{"compound": "gas-phase dissociative electron attachment e⁻ + Se(OEt)2 → Se(OEt)⁻ + OEt", "method": "ωB97M-V//ωB97X-D3(BJ)", "remark": "not checked against measurements; a structure keeps a stray imaginary mode", "thermochemical threshold at 0 K [eV]": 0.52}
{"compound": "OH⁺ + SiOCl + 2e⁻ fragmentation channel of gas-phase SiOCl(OH) under electron impact", "method": "B2GP-PLYP-D3(BJ)//ωB97X-D3(BJ)", "remark": "not checked against measurements", "thermochemical threshold at 0 K [eV]": 18.13}
{"compound": "the gas-phase dissociative ionization e⁻ + Sn(O)Me2 → Sn(O)Me⁺ (rearranged) + CH3 + 2 e⁻", "method": "r2SCAN-D4//ωB97X-D3(BJ)", "remark": "not checked against measurements", "thermochemical threshold at 0 K [eV]": 7.60}
{"compound": "the gas-phase ion-pair formation e⁻ + Rh(Me-amd)(cod) → Rh(cod)⁺ + Me-amd⁻ + e⁻", "system": "Me-amd: N,N'-dimethylacetamidinato, cod: 1,5-cyclooctadiene", "method": "B2GP-PLYP-D3(BJ)//ωB97X-D3(BJ)", "remark": "not checked against measurements", "thermochemical threshold at 0 K [eV]": 8.31}
{"compound": "gas-phase ion-pair formation e⁻ + Mg(NEtMe)(OH) → Mg(NEtMe)⁺ (rearranged) + OH⁻ + e⁻", "method": "B2GP-PLYP-D3(BJ)//ωB97X-D3(BJ)", "remark": "not checked against measurements", "thermochemical threshold at 0 K [eV]": 9.57}
{"compound": "gas-phase dissociative electron attachment e⁻ + HfBr(NMe2)2 → HfBr(NMe2)⁻ + NMe2", "method": "PBE0-D3(BJ)//ωB97X-D3(BJ)", "remark": "not checked against measurements", "thermochemical threshold at 0 K [eV]": 3.25}
{"compound": "the gas-phase dissociative ionization e⁻ + TiCp(OMe) → TiCp + OCH3⁺ (rearranged) + 2 e⁻", "method": "PBE0-D3(BJ)//ωB97X-D3(BJ)", "remark": "not checked against measurements; a ground state's spin is unsure", "thermochemical threshold at 0 K [eV]": 12.20}
{"compound": "formation of the N₂⁺/NH⁻ ion pair in electron collisions with free HN₃ molecules", "system": "parent molecule: hydrazoic acid", "method": "CCSD(T)//ωB97X-D3(BJ)", "remark": "not checked against measurements", "thermochemical threshold at 0 K [eV]": 15.78}
{"compound": "dissociative ionisation of gas-phase Ge₂H₆ by electron impact, giving GeH₃⁺, neutral GeH₃ and 2 outgoing electrons", "method": "ωB97M-V//ωB97X-D3(BJ)", "remark": "not checked against measurements", "thermochemical threshold at 0 K [eV]": 10.80}
{"compound": "gas-phase dissociative electron attachment e⁻ + SiCl(NHMe) → Si(NHMe)⁻ + Cl", "method": "r2SCAN-D4//ωB97X-D3(BJ)", "remark": "not checked against measurements; a ground state's spin is unsure", "thermochemical threshold at 0 K [eV]": 4.27}
{"compound": "gas-phase dissociative electron attachment e⁻ + MeOCH2CH2OMe → CH3OCH2CH2 + OCH3⁻", "system": "parent molecule: 1,2-dimethoxyethane", "method": "ωB97M-V//ωB97X-D3(BJ)", "remark": "not checked against measurements", "thermochemical threshold at 0 K [eV]": 2.07}
{"compound": "gas-phase dissociative ionization e⁻ + SiCl(OMe)2 → Si(OMe)2 + Cl⁺ + 2 e⁻", "method": "CCSD(T)//ωB97X-D3(BJ)", "remark": "not checked against measurements", "thermochemical threshold at 0 K [eV]": 15.57}
{"compound": "the gas-phase dissociative ionization e⁻ + Si(OH)(OtBu)3 → Si(OH)(OtBu)2⁺ + OtBu + 2 e⁻", "method": "B2GP-PLYP-D3(BJ)//ωB97X-D3(BJ)", "remark": "not checked against measurements", "thermochemical threshold at 0 K [eV]": 11.09}
{"compound": "NH₂⁺ + YBr₂ + 2e⁻ fragmentation channel of gas-phase YBr₂(NH₂) under electron impact", "method": "r2SCAN-D4//ωB97X-D3(BJ)", "remark": "not checked against measurements", "thermochemical threshold at 0 K [eV]": 15.30}
{"compound": "gas-phase reaction e + WOBr₃ → WBr₃ + O⁺ + 2e", "method": "r2SCAN-D4//ωB97X-D3(BJ)", "remark": "not checked against measurements", "thermochemical threshold at 0 K [eV]": 20.97}
{"compound": "electron-attachment-induced cleavage of vapor-phase CF₃CHFCHF₂ into neutral CF₃CHFCHF and the atomic fluorine anion", "system": "parent molecule: 1,1,1,2,3,3-hexafluoropropane", "method": "B2GP-PLYP-D3(BJ)//ωB97X-D3(BJ)", "remark": "not checked against measurements", "thermochemical threshold at 0 K [eV]": 1.53}
{"compound": "gas-phase dissociative ionization e⁻ + Ni(CO)3(SMe2) → Ni(CO)2(SMe2)⁺ + CO + 2 e⁻", "method": "r2SCAN-D4//ωB97X-D3(BJ)", "remark": "not checked against measurements; the double hybrid and the other functionals disagree", "thermochemical threshold at 0 K [eV]": 8.78}
{"compound": "the gas-phase dissociative electron attachment e⁻ + V(O)H → VH⁻ + O", "method": "ωB97M-V//ωB97X-D3(BJ)", "remark": "not checked against measurements; unsure, as CCSD(T) disagrees", "thermochemical threshold at 0 K [eV]": 5.60}
{"compound": "ScFCl⁻ + Cl dissociation channel of electron attachment to an isolated ScFCl₂ molecule", "method": "r2SCAN-D4//ωB97X-D3(BJ)", "remark": "not checked against measurements", "thermochemical threshold at 0 K [eV]": 4.06}
{"compound": "GaH⁻ + I dissociation channel of electron attachment to an isolated GaHI molecule", "method": "PBE0-D3(BJ)//ωB97X-D3(BJ)", "remark": "not checked against measurements", "thermochemical threshold at 0 K [eV]": 1.66}
{"compound": "gas-phase dissociative electron attachment e⁻ + AcOEt → OEt + CH3CO⁻", "system": "parent molecule: ethyl acetate", "method": "r2SCAN-D4//ωB97X-D3(BJ)", "remark": "not checked against measurements; a structure keeps a stray imaginary mode", "thermochemical threshold at 0 K [eV]": 3.71}
{"compound": "gas-phase ion-pair formation e⁻ + CMe4 → tBu⁺ + CH3⁻ + e⁻", "system": "parent molecule: neopentane", "method": "PBE0-D3(BJ)//ωB97X-D3(BJ)", "remark": "not checked against measurements", "thermochemical threshold at 0 K [eV]": 10.29}
{"compound": "the gas-phase dissociative electron attachment e⁻ + ZrH3(SH) → ZrH3 + SH⁻", "method": "r2SCAN-D4//ωB97X-D3(BJ)", "remark": "not checked against measurements", "thermochemical threshold at 0 K [eV]": 1.80}
{"compound": "the gas-phase dissociative ionization e⁻ + Ni(dmamp)2 → Ni(dmamp) + dmamp⁺ (rearranged) + 2 e⁻", "system": "dmamp: 1-dimethylamino-2-methyl-2-propoxo", "method": "B2GP-PLYP-D3(BJ)//ωB97X-D3(BJ)", "remark": "not checked against measurements; spin-contaminated; an electronic state is unsure", "thermochemical threshold at 0 K [eV]": 9.94}